DFT results

Compound	Space group	Functional	Result
SrAuO2	C2/m	DFT-HSE06	lattice parameter along the a axis 7.072 angstrom; lattice constant b 9.863 angstrom; lattice parameter c 3.635 angstrom
Al2 As3 Ga3 N3 Sb1	P31m	DFT-r2SCAN	lattice parameter along the a axis 6.101 angstrom; lattice parameter c 6.476 angstrom; density 5.184 g/cm^3; mean nearest-neighbour distance 2.101 angstrom; minimum distance between any two atoms 1.884 angstrom